First-principles data

compound & system & theory & total IAO charge on the outer water molecules [e] \\
\hline
[MoO(C$_6$H$_5$O$_7$)(H$_2$O)$_2$](aq) & octahedral, doublet, ligand bound by 1 alcohol O and 2 carboxyl O, protonated at carboxyl O; ligand, in any protonation state: citrate & ωB97M-V/SMD//B3LYP-D4 with 12 explicit outer waters & 0.25 \\